Computed values

Calculations on spinel ZnGa₂O₄ with GGA-PBEsol yield a volume of 10.4 A^3/atom.